DFT results

[r2SCAN+rVV10] hydroxylated monoclinic HfO2(-111) with terminal and bridging OH densities of 2.3 and 2.3 nm⁻² respectively, band of the scissor of CH2 bonded to C and Ga (2 modes per cell) at the reacting site after the step O-H* + GaEt3 → O-GaEt2* + C2H6, 1.3 nm² surface cell (remark: not checked against measurements; the product may have lower forms): IR intensity per cell with the field normal to the surface = 2.1 km/mol
[r2SCAN+rVV10] hydroxylated α-cristobalite SiO2(101) with 4.9 single silanols per nm², reaction O-Si(OEt)3* → O-SiH(OEt)2* + MeCH=O (β-hydride elimination; following O-H* + Si(OEt)4 → O-Si(OEt)3* + EtOH; the grafted Si is bonded to one O of the surface), 1.63 nm² supercell: Si–H distance for the bond formed in the reaction, in the product = 1.47 angstrom